MACE-MPA-0 (machine-learned potential) gives the Co-Ni-Cu compound CoNi3Cu4 (space group #160) a formation energy of 0.04 eV/atom.